crystal, case, theory, remark, increase in resistance-area product over the clean boundary [fΩ m²], resistance-area product [fΩ m²], mean electron reflection probability [%], Landauer conductance divided by cross-sectional area [×10¹⁵ S/m²]
O at the grain boundary of a Σ13 (510)[001] symmetric tilt bicrystal of bcc Mo, "interstitial solute, areal density 1.32 nm⁻²", r²SCAN + Landauer transport, this method missed its lab check on pure metals' clean boundaries; may not be converged, 0.115, 0.703, 46.4, 0.6608